First-principles data

formula, space group, method, result
BaBeSbH, P3m1, r2SCAN, lowest optical phonon at the zone centre (negative if imaginary) 106.9 cm⁻¹; mean electronic relative permittivity 8.941; long-wavelength refractive index (mean over directions) 2.990; birefringence (extraordinary less ordinary index) -0.301
Mg2La3In, #123, PBEsol, shear modulus (Hill average) 19.80 GPa; Young's modulus (Hill average) 50.87 GPa; elastic constant C11 50.65 GPa; elastic constant C12 35.06 GPa; elastic constant C13 33.73 GPa; elastic constant C33 48.10 GPa